Within MS0, a neutral C vacancy (site 2 of 2) in Zr5NbC6 (space group C2/m) (36-atom cell) is found to have a D(E) averaged from about 0.4 eV below to about 0.4 eV above E_F of 0.204 states/eV per atom.